Computed values

[DFT (r2SCAN)] non-crystalline InGaZnO4 formed by cooling at 270 kelvin per picosecond, Ga atom (neighbours O at 1.79, 1.85 and 1.88 Å; H at 1.58 Å; nearest metal Zn at 2.93 Å; 1.58 Å from the defect) at an O vacancy holding one H (charge -1; as H on metal; the missing O was bonded to 2 In and 2 Ga; nearest metals Ga at 2.1 Å, In at 2.4 Å, Ga at 2.4 Å, In at 2.8 Å and In at 3.2 Å) (remark: such values missed their lab check; a learned potential made the glass; it may ionize in a larger cell; metals trap two of the electrons, and in HSE06 such forms are almost never as stable as charge +1; includes a lasting rearrangement of the glass; the sign means little, as η is near 1): ⁷¹Ga quadrupolar coupling constant C_Q = 23.3 MHz, asymmetry parameter η of the electric field gradient tensor = 0.98